First-principles data

r²SCAN gives NpCo2 (R-3m) (remark: doubtful: the cells may be in different spin or electronic states, so their differences needn't come from the stated change) an enthalpy of formation of -0.07 eV atom⁻¹.
AM05 gives the magnesium zinc molybdenum nitride MgZnMo₂N₄ (P3̄m1) an enthalpy of formation of -0.85 eV atom⁻¹.
BEEF-vdW predicts that TaCu5 (P-62m) has an enthalpy of formation of 0.11 eV atom⁻¹.
GGA-PBEsol gives Ba2Fe2O5 (P4/mmm) (remark: not the ground state; doubtful) an enthalpy of formation of -2.00 eV atom⁻¹.
mBEEF gives the Cr-Pt-Au compound CrPt₆Au (P4/mmm) (spins ferromagnetic) (remark: doubtful: it includes the strain energy of another functional's geometry) an enthalpy of formation of -0.15 eV atom⁻¹.
SOGGA predicts that Sc5Sb4S (I4/m) has an enthalpy of formation of -1.13 eV atom⁻¹.
SCAN predicts that Sc₆S₂OSe₆ (Imm2) (remark: doubtful: it includes the strain energy of another functional's geometry) has an enthalpy of formation of -1.85 eV atom⁻¹.
r²SCAN predicts that the iron zinc germanide Fe₆ZnGe (P4/mmm) has an enthalpy of formation of -0.04 eV atom⁻¹.